DFT results

Within DD-PBE0 on HSE06 geometries, As on Si's site next to a vacancy of O in α-quartz SiO2 [P3221] (charge 0, spin 1/2, about C1 symmetry, nucleus: As with 3 O at 1.77 to 1.78 Å, part of the defect, 2.93 Å from the atom with the most spin) is found to have a ⁷⁵As NQCC of -186 MHz and a local spin population from Voronoi analysis of 0.167 electrons.
F on As's site in zinc-blende GaAs [F-43m] (charge +1, spin 1/2, about Cs symmetry, nucleus: As with 4 Ga at 2.45 to 2.48 Å, 2.48 Å from the atom with the most spin) was studied in r²SCAN on HSE06 geometries (remark: this charge is never the stable one), where its ⁷⁵As NQCC equals 19.0 MHz and its local spin population from Voronoi analysis equals 0.039 electrons.